DFT results

Crystal & System & Functional & Remark & Formation energy E^f[X^q] of the lowest-energy site, q = +1 [eV] \\
\hline
H_i in amorphous InGaZnO$_{4}$ with a low mass density of 5.24 g/cm³ & 168-atom supercell, sample 6, E$_{F}$ at the CBM, referenced to ½H$_{2}$ & DD-PBE0 & a learned potential made the glass; not checked against measurements; corrected for the glass's own relaxation & -0.31 \\